## Bi₃(TeO₆)(BO₃) in P6₃
DFT (r2SCAN) results
theoretical direct band gap with SOC: 2.96 eV

## Na₈SnP₄ in Fd-3m
DFT (r2SCAN) results
theoretical direct band gap with SOC: 1.01 eV